Computed values

With r2SCAN+rVV10, with independent particles, we obtain for La6Ge2AsTe3 (space group C2/m) an extinction coefficient k of the film at 365 nm of 1.42 and a refractive index n of the film at 365 nm of 2.70.
With HSE06 hybrid DFT, we obtain for LaCuTeS (space group P21/c) a N_v*K* for holes (HSE06) of 0.8, a minimum effective mass of holes over all directions at the HSE06 level of 0.36 m₀, a HSE06 hole effective mass along the heaviest direction of 0.68 m₀, a min[E_VB1(k) − E_VB2(k)] for the top two valence bands near the VBM (HSE06) of 0.16 eV, an assured N_v*K* for holes (HSE06) of 0.8 and an assured DOS mass m_d* for holes from HSE06 of 0.39 m₀.
With linear response in r2SCAN, we obtain for Y4BSe3 (space group Cmmm) an electron-phonon coupling parameter λ_el-ph of 0.25.
With Boltzmann equation in PBEsol, we obtain for BaHo2NiO5 (space group Immm) (temperature: 300) (remark: without scattering by spins) a mean κ_L at 300 K (BTE, PBEsol) of 2.95 W m-1 K-1, a phonon thermal conductivity κ_ph in the direction where it is lowest, from the Boltzmann equation with the PBEsol functional at 300 K of 2.30 W m-1 K-1 and a ratio of highest to lowest directional lattice thermal conductivity at 300 K from the Boltzmann transport equation with PBEsol of 1.65.
Calculations on CdZn2Te3 (space group Imm2) with r2SCAN+rVV10 yield an E_form of -0.52 eV/atom.
Calculations on ScHfZr4Ge4 (space group P4/m) with r2SCAN meta-GGA yield a shear modulus of 85 GPa and a Young's modulus of elasticity of 208 GPa.
Calculations on Zn4Te3Se (space group R3m) with HSE06 hybrid DFT yield an average volume per atom of 27.6 Å3/atom.
Calculations on Sc2TiO5 (space group Cmc21) with r2SCAN meta-GGA yield a highest principal lattice thermal conductivity (LTC) at 300 K from an r2SCAN phonon BTE calculation of 9.47 W m-1 K-1.